## FeTeS [Pmn21]
SevenNet-l3i5 (machine-learned potential) results
ΔHf: -0.29 eV atom⁻¹

## CoNiAl2 [P4/mmm], Ga substituting for Co, 1 in 8
MACE-MPA-0 (machine-learned potential) results
substitution energy E_sub: 1.94 eV

## W2Mo2SSe7 [#156], vanadium dopant on a W site (site 2 of 2), 1 out of 6
PBE+D3(BJ) results
lattice parameter a: 3.267 Å
cell parameter along the c axis: 25.15 Å
average distance from the impurity site to the 6 nearest atoms: 2.479 Å
ΔV/V (per-atom volumes): -0.576 %

## 15R-SiC, N dopant on a C site (site 1 of 5), 1 out of 20
r2SCAN meta-GGA results
calculated width of the largest electronic gap close to EF: 1.741 eV
calculated gap between the highest occupied and lowest unoccupied levels: 0.000 eV
observed: undoped SiC (15R, R3m): band gap = 3.0 eV (indirect)

## CsCl-type HfRu, (1 1 0) surface, 6.8 Å thick film
DFT (PBEsol) results
average nearest-neighbor distance ⟨dNN⟩: 2.719 Å
height difference between the highest and lowest nuclei in the film: 4.522 Å
separation of the closest pair of atoms: 2.668 Å

## Ge3Sn3N8 [#6]
PBE+D2 results
remark: doubtful: it includes the strain energy of another functional's geometry
ΔHf: 0.09 eV atom⁻¹

## InGa5As6 [#157], (10-10) surface, 12.1 Å thick film
DFT (PBEsol) results
specific surface energy: 0.57 J m⁻²

## Sc2Ni2Sn [P4/mbm], (100) surface, 10.7 Å film
r2SCAN meta-GGA results
electronic density of states near the Fermi level (within about 0.2 eV): 0.516 states/eV per atom

## cinnabar (HgS), As dopant on a S site, 1 out of 12
r2SCAN meta-GGA results
substitution energy E_sub: 1.32 eV

## GaAs, film, in (110) orientation,, t ≈ 10 Å, outermost As atoms replaced with N
DFT (PBE) results
work function: 4.78 eV

## SrAlGe, (11-20) film, about 11 Å thick (on the ordered crystal's own axes), with Ga for the outermost Al
DFT (PBEsol) results
calculated energy gap: 0.00 eV

## PdNb2S6 [#12], 2D slab, layer count 1
PBE+D3(BJ) results
electronic density of states near the Fermi level (within about 0.2 eV): 0.161 states/eV per atom

## ScTaO4 [Pc]
DFT (PBEsol) results
average volume per atom: 10.8 Å^3/atom

## YCoGa5 [#123], Fe dopant on a Co site, 1 out of 4
MACE-MPA-0 (machine-learned potential) results
substitution energy E_sub: 0.48 eV

## CoPtAl2 [#26]
r2SCAN meta-GGA results
remark: doubtful: it includes the strain energy of another functional's geometry
ΔHf: -0.59 eV atom⁻¹

## GeSi2 [#44], neutral Si-site vacancy (next to 2 Ge and 2 Si), Ge-rich environment, 30 atoms per supercell
DFT (PBE) results
E_form: 3.20 eV